Q: What does DFT (LDA) give for CaGa5 (P6/mmm)?
A: The magnetic moment per atom is 0.00 Bohr magnetons per atom.